Simulation summary

At the r²SCAN level, La2LiHO3 (Immm) shows a specific heat capacity at constant volume cV (T = 298 K) of 0.392 J/g·K.

At the r²SCAN level, the lanthanum iron aluminum sulfide La3FeAlS7 (P6_3) shows a specific heat capacity at constant volume cV (T = 298 K) of 0.377 J/g·K.

At the r²SCAN level, anatase HfO2 shows a specific heat capacity at constant volume cV (T = 298 K) of 0.271 J/g·K.

At the r²SCAN+rVV10 level, Cs4US8C8N8 (P4/n) shows a specific heat capacity at constant volume cV (T = 298 K) of 0.444 J/g·K.